{"compound": "Cu3VTe3S", "space_group": "R3m, no. 160", "system": "hole-type charge carriers", "method": "r²SCAN+SOC", "remark": "The undoped crystal's own electrons and holes change the coefficient by 10 μV/K or more up to 10¹⁸ per cm³ at 600 K and up to 10¹⁹ at 900 K, and the second set's often at heavier doping and lower temperature too. Those values hang on the gap, and on giving electrons and holes the same relaxation time. r2SCAN usually makes a gap too narrow. HSE06 gives these bands a gap of 0.99 eV", "max. power factor/τ (T = 300 K) [×10¹⁰ W/(m K² s)]": 8.1, "max. power factor/τ (T = 600 K) [×10¹⁰ W/(m K² s)]": 23, "max. power factor/τ (T = 900 K) [×10¹⁰ W/(m K² s)]": 35}
{"compound": "BaLaCuTeSe2", "space_group": "Cmcm, no. 63", "system": "hole-type charge carriers", "method": "HSE06+SOC", "max. power factor/τ (T = 300 K) [×10¹⁰ W/(m K² s)]": 4.5, "max. power factor/τ (T = 600 K) [×10¹⁰ W/(m K² s)]": 13, "max. power factor/τ (T = 900 K) [×10¹⁰ W/(m K² s)]": 20}